First-principles data

Compound & Space group & System & Functional & Remark & Result \\
\hline
Al2GaP3 & Cmc21 & - & GFN1-xTB (tight binding) & - & volume 22 Å³/atom \\
In$_{2}$GaAlS$_{6}$ & R3 & - & MACE-MPA-0 (machine-learned potential) & - & volume 20 Å³/atom \\
(10$\bar{1}$0) PbCdS$_{2}$ surface & R$\bar{3}$m & 6.9 Å thick film & PBE+D3(BJ) & - & ionization energy 5.5 eV \\
InAlPAs & R3m & neutral As vacancy (next to 3 Al and 1 In), 32-atom cell & r²SCAN & - & theoretical gap between filled and empty levels 0.000 eV \\
PdTaNbSe$_{6}$ & Cm & 2D slab, thickness 1 layer & PBE+D3(BJ) & - & density of states within about 0.2 eV of the Fermi level 0.181 states/eV per atom \\
NaHg$_{2}$ & - & (10$\bar{1}$0) slab, ≈14 Å thick, Hg → Al substitution at the outermost Hg sites & GGA-PBE & - & work function 4.1 eV \\
BiSbSeTe$_{2}$ & P2$_{1}$/m & 2D slab, number of layers: 3 & PBE+D3(BJ) & - & electron affinity 4.5 eV \\
Ga$_{2}$AlP$_{2}$As & P3m1 & - & PET-MAD-S 1.6 (machine-learned potential) & - & bulk modulus 74 GPa \\
(100) BaCu$_{2}$S$_{2}$ surface & I4/mmm & 7.7 Å thick film & GGA-PBEsol & - & electron affinity 3.3 eV \\
TiTaW$_{2}$ & Pmmm & - & GGA-PBE & - & density of states within about 0.4 eV of the Fermi level 1.042 states/eV per atom \\
Zn$_{2}$InAl$_{3}$O$_{8}$ & Cm & neutral Va$_{\mathrm{Al}}$ defect (site 2 of 3), relative to the pure elements, supercell of 28 atoms & r²SCAN & doubtful: it includes the strain energy of another functional's geometry & formation energy 11.9 eV \\
PbSi$_{3}$ & R3m & - & GGA-PBEsol & - & lattice constant a 4.078 Å; lattice constant c 20.24 Å \\